Within r2SCAN, the (001) surface of wolframite-type indium vanadate (top layer O, then O and InV, from the bulk band edges) is found to have a CBM depth below vacuum of 5.01 eV.